The band of the rock of NH2 bonded to Ga (mixed with the wag of NH2 bonded to Ga; 6 modes per cell) on GaN(10-10) surface with each top-layer Ga capped by one NH₂ and each top-layer N by one H (A_cell = 1.0 nm²) was studied in r2SCAN+rVV10 (remark: not checked against measurements), where its IR band intensity per simulation cell (electric field along the surface normal) equals 1.9 km/mol. the 8-cation-layer α-Al₂O₃(0001) slab (corundum, R-3c) in vacuum (clean slab, indexed to a 4.8 × 4.8 × 13.0 Å bulk cell) was studied in r2SCAN+rVV10 (remark: not checked against measurements), where its surface energy (mean of both faces) equals 2.15 J/m^2, its energy relative to the bulk α (corundum, R-3c) phase equals 327.8 meV per cation and its size of the vacuum-level shift from one face to the other equals 0.00 eV. the gas-phase ligand exchange Pt(MeCp)(CH3)3 + SiH2Cl2 → PtH(MeCp)(CH3)2 + SiHCl2CH3 was studied in PW6B95-D3(BJ)//ωB97X-D3(BJ) (remark: not checked against measurements), where its heat of reaction ΔH at 298 K equals -70.8 kJ/mol. Within RPBE//rev-vdW-DF2, the reaction Ta((CH3)3CN)(N(CH3)2)3* + H* → Ta((CH3)3CN)(N(CH3)2)2* + HN(CH3)2* on Al-terminated Al3Ta(110) (remark: this method puts whole depositions too far uphill) is found to have a reaction energy relative to isolated adsorbed species, without coadsorbate interactions of -1.23 eV. A fluorine-on-oxygen substitution in monoclinic HfO₂ (O site with CN = 3, q = -1, defect conc. 1E20/cm3, excl. free-carrier scattering) was studied in r2SCAN + T-matrix and Boltzmann transport (remark: this method missed its lab check on dopants that give free carriers; the defect's scattering is probably a little low; the change in the bonds probably reaches beyond the atoms calculated; the host's anharmonic force constants fit less well than usual; sensitive to a small gap between the defect's levels), where its avg. phonon-defect scattering rate (ΔIFC only, f = 1.5 THz) equals 2.4 ns⁻¹, its avg. phonon-defect scattering rate (ΔIFC only, f = 2 THz) equals 9.4 ns⁻¹, its avg. phonon-defect scattering rate (ΔIFC only, f = 3 THz) equals 66 ns⁻¹, its avg. phonon-defect scattering rate (ΔIFC only, f = 4 THz) equals 76 ns⁻¹, its avg. phonon-defect scattering rate (ΔIFC only, f = 6 THz) equals 75 ns⁻¹ and its avg. phonon-defect scattering rate (ΔIFC only, f = 8 THz) equals 81 ns⁻¹. ferroelectric t-BaTiO₃(001) (P4mm) between (001)-oriented rhodium plates with no voltage across them (17 cation planes thick, ending in TiO2, fcc Rh strained to fit the film, abrupt single-domain model, planes counted from the interface that the polarization points away from) was studied in r2SCAN+rVV10 (remark: not checked against measurements), where its mean net Bader charge on the cations of cation layer 7 equals 2.30 e, its mean net Bader charge on the cations of cation layer 8 equals 1.56 e, its mean net Bader charge on the cations of cation layer 9 equals 2.30 e, its mean net Bader charge on the cations of cation layer 10 equals 1.56 e, its mean net Bader charge on the cations of cation layer 11 equals 2.30 e and its mean net Bader charge on the cations of cation layer 12 equals 1.56 e. Within HSE06 on r2SCAN+rVV10 geometries, TiO₂:Zr (α-PbO₂ structure, 1 Zr_Ti in the 8-f.u. cell) (unstressed C2 phase) (remark: not checked against measurements; the α-PbO2-type cell's phonons weren't tested) is found to have a calculated bandgap of 4.39 eV. Interstitial aluminum diffusion in 3C-SiC (path: the lowest for long-range travel, charge +3) was studied in r2SCAN meta-GGA (remark: not checked against measurements), where its ΔP_min, lowest principal value of the transition-state elastic dipole tensor less the orientational average of the ground-state one (P > 0 for expansion) equals -6.9 eV, its ΔP_2 (ΔP_1 ≤ ΔP_2 ≤ ΔP_3), principal values of the saddle-point elastic dipole minus the orientation-averaged ground-state dipole, positive = expansive equals 7.2 eV and its ΔP_max, largest principal elastic dipole of the transition state after subtracting the orientation-averaged ground-state dipole (positive for dilatation of the crystal) equals 7.2 eV. Within ωB97M-V//ωB97X-D3(BJ), gaseous CaH2 (name: calcium dihydride) (remark: not checked against measurements) is found to have an ionization energy without geometry relaxation of 8.19 eV, an ionization energy (adiabatic, cation rearranged) of 6.11 eV, an EA_vert of 0.07 eV, an electron affinity E(optimized neutral) − E(optimized anion) of 0.44 eV and a VDE (anion) of 0.60 eV. Within DFT (PBEsol), B27-TiB (structure optimized with r2SCAN, axes chosen so that a > c > b) is found to have a ballistic conductance per unit area across the (001) plane of 0.558 ×10¹⁵ S/m², a ballistic conductance per unit area across the (100) plane of 0.519 ×10¹⁵ S/m², a ballistic conductance per unit area across the (010) plane of 1.02 ×10¹⁵ S/m², a ballistic conductance per unit area across the (110) plane of 0.944 ×10¹⁵ S/m², a ballistic conductance per unit area across the (101) plane of 0.536 ×10¹⁵ S/m² and a ballistic conductance per unit area across the (011) plane of 0.898 ×10¹⁵ S/m². an unsupported w-ZnO(11-20) film (P6_3mc, 10 cation layers) (H₂O uptake: 2 per 29 Å² per face) was studied in r2SCAN+rVV10 (remark: not checked against measurements; sensitive to the arrangement of H), where its interlayer relaxation between cation layers 1 and 2 relative to the bulk (numbered from the surface with the higher vacuum level) equals 3.9 %, its interlayer relaxation between cation layers 2 and 3 relative to the bulk (numbered from the surface with the higher vacuum level) equals -1.3 %, its interlayer relaxation between cation layers 3 and 4 relative to the bulk (numbered from the surface with the higher vacuum level) equals 0.6 %, its interlayer relaxation between cation layers 4 and 5 relative to the bulk (numbered from the surface with the higher vacuum level) equals -0.3 %, its interlayer relaxation between cation layers 5 and 6 relative to the bulk (numbered from the surface with the higher vacuum level) equals 0.2 % and its interlayer relaxation between cation layers 6 and 7 relative to the bulk (numbered from the surface with the higher vacuum level) equals -0.4 %. Within ωB97M-V//ωB97X-D3(BJ), gaseous RuCpMe(CO)2 (name: dicarbonyl(cyclopentadienyl)(methyl)ruthenium) is found to have a Ru 4d weight in the hole orbital created by vertical ionization of 52 %, a C 2p weight in the hole orbital created by vertical ionization of 33 %, an O 2p weight in the hole orbital created by vertical ionization of 11 % and a r_rms of the orbital vacated on vertical ionisation of 1.8 Å.